BLYP predicts that α-dimanganese silicate (remark: in its own antiferromagnetic order) has a magnetic moment per atom of 0.00 Bohr magnetons per atom.